Q: What does rev-vdW-DF2 give for the band of the O-H stretch of OH bonded to Hf (one mode per cell) at the reacting site after the step Hf-O-H* + AlMe3 → Hf-O-AlMe2* + CH4 (earlier: HfCl4 binds at O-H and loses Cl as HCl, then H2O replaces the grafted group's Cl with OH, releasing HCl (three times)) on hydroxylated α-cristobalite SiO2(101) (single silanols, 4.9 OH/nm²) (1.6 nm² cell) (remark: the product may have lower forms)?
A: The average length of the bonds undergoing the stretching vibration is 0.968 angstrom.